DFT results

Sn<sub>8</sub>Sb<sub>3</sub> (R-3m) was studied in r²SCAN+rVV10, where its mean atomic volume equals 28.4 Å³/atom.

NaCuHfSeS<sub>2</sub> (Cmcm) was studied in DFT-r2SCAN, where its mean atomic volume equals 20.4 Å³/atom.